compound, symmetry, method, result
alpha-AuSe, C2/m, HSE06 with spin-orbit coupling, inversion energy by HSE06 (negative if inverted) 0.66 eV; band gap by HSE06 with spin-orbit coupling 0.00 eV; topological band gap by HSE06 0.00 eV
Ge2S, Cmcm, HSE06 with spin-orbit coupling, inversion energy by HSE06 (negative if inverted) 0.15 eV; band gap by HSE06 with spin-orbit coupling 0.15 eV; topological band gap by HSE06 0.00 eV
Si2Se, Cmcm, HSE06 with spin-orbit coupling, inversion energy by HSE06 (negative if inverted) 1.15 eV; band gap by HSE06 with spin-orbit coupling 0.50 eV; topological band gap by HSE06 0.00 eV
perite PbBiO2Cl, -, HSE06 with spin-orbit coupling, inversion energy by HSE06 (negative if inverted) 2.84 eV; band gap by HSE06 with spin-orbit coupling 2.83 eV; topological band gap by HSE06 0.00 eV
half-Heusler YPdSb, F-43m, HSE06 with spin-orbit coupling, inversion energy by HSE06 (negative if inverted) 1.12 eV; band gap by HSE06 with spin-orbit coupling 0.33 eV; topological band gap by HSE06 0.00 eV
PtO, P42/mmc, HSE06 with spin-orbit coupling, inversion energy by HSE06 (negative if inverted) 0.97 eV; band gap by HSE06 with spin-orbit coupling 0.97 eV
ordered Bi2Te0.5S2.5, C2/m, HSE06 with spin-orbit coupling, inversion energy by HSE06 (negative if inverted) 0.30 eV; band gap by HSE06 with spin-orbit coupling 0.30 eV; topological band gap by HSE06 0.00 eV